According to PBE (216 sites), the NV⁻ center in 3C-SiC with C at a back site under (−1.1, −2, −2)% strain has a longitudinal zero-field splitting of 1117 MHz, a transverse anisotropy parameter E of 225 MHz, an isotropic part of the ¹³C hyperfine tensor at C1 of 55.3 MHz and a ¹³C dipolar hyperfine coupling b at C1 of 28.4 MHz.
According to PBE (216 sites), diamond NV⁻ (cap Ge, ε = (−1.5, +0.1, 0)%) has a longitudinal zero-field splitting of 2233 MHz and an isotropic part of the ¹³C hyperfine tensor at C1 of 132 MHz.